Simulation summary

compound	system	method	remark	ground-state spin multiplicity
gaseous SnF	-	ωB97M-V//PBE0-D3(BJ)	spin-orbit coupling is treated only roughly	2
gaseous ZrMe(OMe)⁺	cation of: methoxo(methyl)zirconium	ωB97M-V//ωB97X-D3(BJ)	-	2
gaseous Bi(SiH3)2⁺	cation of: bis(silyl)bismuth	ωB97M-V//ωB97X-D3(BJ)	-	1
gaseous Ru(NH2)⁻	anion of: amidoruthenium	ωB97M-V//ωB97X-D3(BJ)	a ground state's spin is unsure; spin-contaminated	3
gaseous OCH2CF3⁺	rearranged, cation of: 2,2,2-trifluoroethoxyl radical	ωB97M-V//ωB97X-D3(BJ)	-	1
gaseous Sn(OiPr)2	-	ωB97M-V//PBE0-D3(BJ)	-	1
gaseous BH(OEt)⁻	anion of: ethoxohydridoboron	ωB97M-V//ωB97X-D3(BJ)	-	1
gaseous AsI2⁺	cation of: arsenic diiodide	ωB97M-V//ωB97X-D3(BJ)	-	1
gaseous Mo(PhEt)(CO)2	name: dicarbonyl(ethylbenzene)molybdenum	ωB97M-V//ωB97X-D3(BJ)	-	1
gaseous Ru(dmae)⁺	cation of: (2-dimethylaminoethoxo)ruthenium	ωB97M-V//ωB97X-D3(BJ)	-	3
gaseous Al(MeCp)	name: (methylcyclopentadienyl)aluminium	ωB97M-V//ωB97X-D3(BJ)	-	1
gaseous MoF2Cl3⁺	cation of: trichlorodifluoromolybdenum	ωB97M-V//ωB97X-D3(BJ)	-	1
gaseous Rh(SiH3)⁺	rearranged, cation of: (silyl)rhodium	ωB97M-V//ωB97X-D3(BJ)	-	2
gaseous AlCl(NEt2)⁺	cation of: chloro(diethylamido)aluminium	ωB97M-V//ωB97X-D3(BJ)	-	1
gaseous NiCl(OH)⁺	cation of: chloro(hydroxo)nickel	ωB97M-V//ωB97X-D3(BJ)	-	4
gaseous GaMe(NHtBu)⁺	cation of: (tert-butylamido)(methyl)gallium	ωB97M-V//ωB97X-D3(BJ)	-	1
gaseous Ni(MeCp)2	-	ωB97M-V//PBE0-D3(BJ)	-	3
gaseous AlCl(NH2)⁺	cation of: amidochloroaluminium	ωB97M-V//ωB97X-D3(BJ)	-	1
gaseous SbFBr⁻	anion of: bromofluoroantimony	ωB97M-V//ωB97X-D3(BJ)	a ground state's spin is unsure	1
gaseous Sn(acac)⁻	anion of: (acetylacetonato)tin	ωB97M-V//ωB97X-D3(BJ)	a ground state's spin is unsure	3
gaseous RuOI2	name: diiodooxoruthenium	ωB97M-V//ωB97X-D3(BJ)	a ground state's spin is unsure	1
gaseous WCl4	name: tungsten tetrachloride	ωB97M-V//ωB97X-D3(BJ)	-	3
gaseous IrH(PF3)⁻	anion of: hydrido(trifluorophosphine)iridium	ωB97M-V//ωB97X-D3(BJ)	-	2
gaseous ZrCl3	-	ωB97M-V//ωB97X-D3(BJ)	-	2
gaseous ZrCp(NMe2)⁺	rearranged, cation of: (cyclopentadienyl)(dimethylamido)zirconium	ωB97M-V//ωB97X-D3(BJ)	-	2
gaseous IrFCl2⁻	anion of: dichlorofluoroiridium	ωB97M-V//ωB97X-D3(BJ)	-	2
gaseous RuI2(CO)4⁺	rearranged, cation of: tetracarbonyldiiodoruthenium	ωB97M-V//ωB97X-D3(BJ)	-	2
gaseous BCl2	-	ωB97M-V//PBE0-D3(BJ)	-	2
gaseous Cu(hfac)2	hfac: hexafluoroacetylacetonate	ωB97M-V//PBE0-D3(BJ)	-	2
gaseous MoCl(NCMe)2⁺	cation of: bis(acetonitrile)chloromolybdenum	ωB97M-V//ωB97X-D3(BJ)	-	5
gaseous Cu(C2H4)⁺	cation of: (ethylene)copper	ωB97M-V//ωB97X-D3(BJ)	-	1
gaseous GeCl2(NEt2)⁺	cation of: dichloro(diethylamido)germanium	ωB97M-V//ωB97X-D3(BJ)	the ion is at best metastable	1